Calculated properties

Within r2SCAN+rVV10, Ca2AsP (P-6m2) is found to have a nearest-neighbour P–P distance of 2.35 Å, a nearest-neighbour As–As distance of 2.60 Å, a Ca–P nearest-neighbor distance of 2.85 Å and a Ca–As nearest-neighbor distance of 2.91 Å. BCoNb (P21/m, no. 11) was studied in r2SCAN, where its net magnetization equals 0.00 Bohr magnetons per atom. Within r2SCAN, Ca2GaGe3 (Cm, no. 8) is found to have a perceptual lightness L* of 78, a CIE a* of 2, a CIELAB b* (+ yellow, − blue) of -2 and a chroma (C*_ab) of 2. Within r2SCAN with spin–orbit coupling, AsCs3Se4 (Pnma, no. 62) is found to have a r2SCAN gap with SOC of 1.79 eV. Within r2SCAN+rVV10, Pb3SeS2 (C2/c) is found to have an electron effective mass for density of states calculations of 0.37 m₀, a N_C (300 K) of 5.8e+18 cm^-3, an E_CB2 − E_CB1 of 1.00 eV, a hole effective mass of 0.16 m₀, a density-of-states mass m_d* for holes of 0.34 m₀ and a VB effective density of states at 300 K of 5e+18 cm^-3. Within r2SCAN+rVV10, Rb3NI (P-1) is found to have a net magnetization of 0.028 T and a spin polarization at E_F of 46 %. AlRh2Zn (Pmma, no. 51) was studied in r2SCAN, where its D(E_F) equals 0.28 per eV per atom. Zr6CoP2 (P-62m) was studied in r2SCAN, where its reflectance at 450 nm equals 52 %, its reflectance at 550 nm equals 55 %, its reflectance at 633 nm equals 55 % and its reflectance at 650 nm equals 56 %. BaAu2O2 (I41/amd) was studied in r2SCAN shifted to the HSE06 gap, where its RI at 589 nm (polarization ⊥ c) equals 2.58 and its refractive index at 589 nm for light polarized along c equals 2.56. Rh5Sc2Si2Zn (P4/mbm, no. 127) was studied in r2SCAN, where its hyperbolic bandwidth equals 0.00 eV and its mean interband ε″ (800–2500 nm) equals 42. Ca3Cu4Zn2 (C2/m, no. 12) was studied in r2SCAN, where its shear modulus of elasticity equals 21.7 GPa, its Young's modulus (Y) equals 58.0 GPa, its ν equals 0.33, its mass density equals 4.74 g/cm^3, its modulus of hydrostatic compression equals 56.8 GPa and its universal anisotropy factor A_U equals 0.98. Within r2SCAN+rVV10, ordered LaSe1.75S0.25 (P1, no. 1) is found to have an elastic constant C45 of -0.5 GPa, an elastic constant C46 of -0.1 GPa and an elastic constant C56 of -1.5 GPa.